Simulation summary

formula; case; method; remark; core-level C 1s binding-energy shift (relative to C bonded to H, O and 2 C in gaseous Ti(OiPr)4) [eV]
β-Si3N4(0001) surface with 6.0 NH2 and 6.0 NH groups per nm²; "C atom (bonded to H, O and 2 C; one of 4 alike) of intact adsorbed Ti(OiPr)4, surface concentration Γ = 0.67 nm⁻²"; HSE06 ΔSCF on r²SCAN+rVV10 geometries; not checked against measurements; -1.37